Calculations on a random solid solution of Gd2Si0.5Ge0.5O5 [P21/c] with r2SCAN yield a mean abs. μ_spin in Gd spheres of 6.86 Bohr magnetons.

With r2SCAN, we obtain for a random solid solution of Hf0.733Np0.267N [Fm-3m] a mean abs. μ_spin in Np spheres of 2.63 Bohr magnetons.

With r2SCAN+U, we obtain for a random solid solution of YTi0.625Al0.375O3 [Pnma] a mean abs. μ_spin in Ti spheres of 0.67 Bohr magnetons.

Calculations on a random alloy of Al0.733Mn0.267As [F-43m] with r2SCAN yield a mean abs. μ_spin in Mn spheres of 3.89 Bohr magnetons and a mean abs. μ_spin in As spheres of 0.07 Bohr magnetons.